Computed values

| formula | symmetry | functional | result |
|---|---|---|---|
| LiOsCl6 | No. 12 | r²SCAN+rVV10 | mean Os spin magnetic moment including the spin polarization it induces 3 Bohr magnetons |
| Sr3Mn2ScO9 | No. 164 | r2SCAN | mean Mn spin magnetic moment including the spin polarization it induces 3.47 Bohr magnetons |